Within rev-vdW-DF2, the reaction Ru(dmpd)* + O* → Ru* + CH3C(CH2)CHC(CH2)(CH3)O* on Ru(10-15) (dmpd: 2,4-dimethylpentadienyl) (remark: a much lower path may exist; an earlier saddle may be higher) is found to have a Ru–C distance in the transition state, breaking bond of 2.80 angstrom, a C-O bond length in the transition state (forming bond) of 1.86 angstrom, an imaginary frequency of the transition state (magnitude, rigid slab) of 383 cm-1, a q_Bader(ads) at the TS of -0.99 e and a ZPE correction to E_a,fwd of -0.03 eV.